r²SCAN gives GdHg4Cd3 (No. 229) a ΔE_f of -0.16 eV/atom.

r2SCAN+U predicts that CsK2MnO4 (I-42m) has a crystallographic density D_x of 3.47 g cm⁻³.